Computed values

Formula, Case, Functional, Remark, "Infrared intensity (per cell, field normal to the surface) [km/mol]"
α-cristobalite SiO2(101) slab bearing 4.9 single silanols (≡Si-OH) per square nanometer of surface, "band of the rock of CH3 bonded to N (mixed with the antisymmetric deformation of CH3 bonded to N; the 2nd highest in wavenumber of 5 such; one mode per cell) at the reacting site after the step O-H* + SiMe2(NMe2)2 → O-SiMe(NMe2)2* + CH4, computational cell 1.6 nm² in area", rev-vdW-DF2, not checked against measurements; the product may have lower forms, 0.4
otherwise H-terminated Si(001)-2×1, "band of the bend of GeH bonded to Ge and two Si (the higher in wavenumber of 2 such; one mode per cell) at the reacting site after the step H2O(g) → OH* + H* (at the two atoms of one dimer (bare Ge and bare Ge)), computational cell 2.4 nm² in area", r2SCAN+rVV10, "not checked against measurements; this method's intensities are noisy on Si and Ge, and weak ones by twofold or more; the product may have lower forms", 0.0
β-Si3N4(0001) surface terminated with 6.0 NH2 and 6.0 NH per nm², "band of the symmetric N-H stretch of weakly hydrogen-bonded NH2 bonded to Si (3 modes per cell) at the reacting site after the step N-H* + SiMe3(NMe2) → N-SiMe2(NMe2)* + CH4, computational cell 1.5 nm² in area", GGA-PBEsol, not checked against measurements; the product may have lower forms, 33